Simulation summary

Crystal	Space group	Theory	Remark	Formation energy [eV/atom]
magnesium titanium chloride MgTiCl6	No. 148	LDA	doubtful: it includes the strain energy of another functional's geometry	-1.83
plutonium bismuth antimonide Pu4BiSb3	No. 221	rVV10	-	-0.69
Ta-Fe-Rh compound TaFeRh6	No. 123	HSE06	doubtful: it includes the strain energy of another functional's geometry	-0.53
Ta5VRhNi	Pmm2	PET-OMat-S (machine-learned potential)	-	-0.18